[CCSD(T)//ωB97X-D3(BJ)] F⁻ + SiBrI⁺ ion-pair channel of gas-phase SiFBrI under electron impact (remark: not checked against measurements): reaction threshold energy from thermochemistry at 0 K = 10.26 eV
[r²SCAN with HSE06 band edges] Ta3N5 (Cmcm), interstitial F, with the pure elements as reservoirs (remark: a lower state may be missing; the guest may have taken a host atom's site; not checked against measurements): ΔH_f (E_F = E_VBM + E_g/2) = -2.07 eV, favored charge state for the Fermi level at the gap center = 1 e
[DD-RSH-CAM] YAl3N4 (Cm), Cl_N, an ordered alloy, on the 2a site with 4 Al neighbours at a mean 2.02 Å: d_min(Cl–Al), q = +2 = 2.41 Å, displacement of Cl from the lattice site in charge state +2 = 0.03 Å, d_min(Cl–Al), q = 0 = 2.34 Å, displacement of Cl from the lattice site in charge state 0 = 0.90 Å
[DD-r²SCAN + one-dimensional multiphonon theory with HSE06 coupling] InGaZnO4 (P2/m), Li_Zn, with its cations ordered, net spin 1 μB at charge 0 and 0 μB at charge -1 (remark: such values missed their lab check badly, and real capture can be far faster): electron capture cross-section σ_n at 300 K via direct multiphonon emission, defect charge q = 0 before capture = 3.1e-21 cm²
[r²SCAN-D4//ωB97X-D3(BJ)] gas-phase dissociative ionization e⁻ + Ir(acac)(chd) → Ir(chd)⁺ + acac + 2 e⁻, acac: acetylacetonato, chd: 1,3-cyclohexadiene (remark: not checked against measurements): reaction threshold energy from thermochemistry at 0 K = 11.32 eV
[r²SCAN+rVV10] polar orthorhombic (Pca21) Hf0.5Zr0.5O2 with Lu on 6.25% of the cation sites and compensating vacancies on 1.56% of the O sites, (001) film at +2% biaxial strain, one quasi-random Hf15Zr15Lu2O63 cell (remark: not checked against measurements): a-axis length = 5.360 Å, lattice parameter b = 5.152 Å, unit-cell parameter c = 5.027 Å
[r²SCAN+rVV10] Ru monomer on Mo(110) with a quarter of the first-layer atoms replaced by W (remark: the added element's arrangement is assumed): shortest adatom–Mo bond length at the global-minimum site = 2.37 Å, adsorption height at the most stable site, measured from the clean surface's topmost atom = 1.79 Å, Bader charge at the most stable site = -0.63 e, magnitude of the Hirshfeld atomic spin population N↑ − N↓ of the adatom at the minimum-energy site = 0.00 μB
[harmonic transition-state theory on RPBE//rev-vdW-DF2] Ru(C2H5)(CO)(ads) → Ru(C2H5)(ads) + CO(ads) on Ru(10-11): log10 of the forward rate constant in s⁻¹ at 200 °C = 13.0, log10 of the forward rate constant in s⁻¹ at 300 °C = 13.1, log10 of the forward rate constant in s⁻¹ at 400 °C = 13.1, log10(k_rev/s⁻¹) at 300 °C, per site at unit coverages = 7.6
[HSE06 ΔSCF on r²SCAN+rVV10 geometries] bare β-Si3N4(0001), Si atom (in ClH2Si; bonded to 2 H and Cl, and to N of the surface) of reacted SiH2Cl2 (split into ClH2Si (on N and Si) and Cl (on Si)), coverage 0.67 per nm² (remark: its lab check passed, but had no case like this; the surface is metastable, as it has a lower form; other products may be lower): Si 2p3/2 binding energy (referenced to the vacuum level of the adsorbate-free surface, calibrated to one measured line) = 107.84 eV, silicon 2p3/2 core-electron binding energy shift (ΔCEBE) from the same level in the substrate = 1.03 eV
[DFT (r2SCAN)] m-HfO2, Ba_Hf–H_i, charge -1, C1 symmetry, atom: the defect's H, with 1 O, 1 Hf and 1 Ba as neighbours: H···A distance (A = nearest acceptor faced by O–H, here O) = 1.9 Å, oxygen–oxygen distance from the donor to the closest acceptor that its O–H bond points towards = 2.56 Å, θ(O-H...O) to the closest acceptor in front of the O-H bond = 123 °
[hybrid DFT (HSE06)] H interstitial in amorphous In-Zn-O (In:Zn = 1:5), Fermi level at the conduction band minimum, against ½H2 (remark: a learned potential made the glass; not checked against measurements): SD over samples of the formation energy at the ground-state site, q = +1 = 0.11 eV, standard deviation of the per-sample minimum formation energy over sites for q = -1 (non-hydride configurations excluded at q = -1) = 0.31 eV
[DFT (LDA)] perovskite (CaTiO3)_8 containing 3 substitutional Sn at Ti positions, one quasi-random cell, stress-free (remark: not checked against measurements): E_form from 0.625 perovskite-type CaTiO3 and 0.375 perovskite-type CaSnO3 = 41.3 meV per formula unit
[ωB97M-V/SMD//B3LYP-D4] rupture of the Si–O linkage of Si(OH)2F-OH by the F⁻ anion with water as solvent, 3 further explicit waters, etchant at 1 mol/L, associative path (remark: this method missed its lab check): gas-phase electronic term ΔE‡_gas of the Gibbs energy of activation at 25 °C = 72.8 kJ/mol, solvation contribution to the Gibbs free energy of activation (implicit solvent, 25 °C) = 6.9 kJ/mol, vibrational zero-point term in the activation Gibbs energy at T = 25 °C = -8.8 kJ/mol, thermal enthalpy term ΔH‡_therm of the Gibbs energy of activation at 25 °C = -3.6 kJ/mol, −TΔ‡S (25 °C) = 8.2 kJ/mol
[rev-vdW-DF2] atomic hydrogen adsorbed on rhodium (111) with CO preadsorbed at 7.9 per nm², 1.01 nm² cell: minimum adsorbate–surface H–Rh distance = 1.83 Å
[r²SCAN ΔSCF on r²SCAN+rVV10 geometries] hydroxylated α-cristobalite SiO2(101) (single silanols, 4.9 OH/nm²), Cl atom (in Cl3H2HfO3Sn; bonded to Hf; accepting an H bond from O; one of 3 alike) of the adsorbed product of the step Sn-O-H* + HfCl4 → Sn-O-HfCl3* + HCl (earlier: SnCl4 binds at O-H and loses Cl as HCl, then H2O replaces the grafted group's Cl with OH, releasing HCl (three times)), coverage 0.61 per nm² (remark: its lab check passed, but had no case like this; the product may have lower forms): Cl 2p3/2 binding energy (referenced to the vacuum level of the adsorbate-free surface, calibrated to one measured line) = 204.84 eV
[ωB97M-V//ωB97X-D3(BJ)] gas-phase dissociative electron attachment e⁻ + SiMeI → SiMe + I⁻ (remark: not checked against measurements): reaction threshold energy from thermochemistry at 0 K = 0.14 eV